Computed values

| formula | symmetry | functional | result |
|---|---|---|---|
| AlTh2 | I4/mcm, No. 140 | r²SCAN | states at Fermi level with spin-orbit coupling 0.92 per eV per atom |
| Ag2SrF11 | I4/mcm, No. 140 | r²SCAN | electrons per atom (filled shells, Ag 4d) 8.4; band centre from the valence band top (filled shells, Ag 4d) -5.27 eV; electrons per atom (filled shells, F 2p) 5.5; band centre from the valence band top (filled shells, F 2p) -2.27 eV |